First-principles data

Calculations on the Li(i)-Na(Zn) associate in zinc oxide (charge 0, atom: Li with 3 O at 1.87 to 1.94 Å, 1 Na at 2.41 Å and 5 Zn at 2.43 to 2.52 Å, part of the defect) with PBEsol ΔSCF on r²SCAN geometries (remark: such values missed their lab check, which had only other elements) yield a Li 1s BE shift referenced to the lithium-on-zinc defect with charge -1 of 1.82 eV.
With r²SCAN ΔSCF, we obtain for the S(N)-Li(Al) associate in aluminum nitride (charge -1, atom: Li with 3 N at 1.96 to 1.98 Å and 1 S at 2.18 Å, part of the defect) (remark: such values missed their lab check, which had only other elements) a Li 1s BE shift referenced to the lithium-on-aluminum defect with charge -2 of 0.51 eV, a Li 1s initial-state CLS vs. Li_Al (q = -2) of 0.72 eV and a final-state relaxation contribution to the Li 1s BE shift (reference: Li on the Al sublattice at charge -2) of -0.21 eV.